compound  space group  theory  mean distance from Lu to its 6 nearest neighbours [Å]
LuClBr2  C2/m  r²SCAN+D3(BJ)  2.692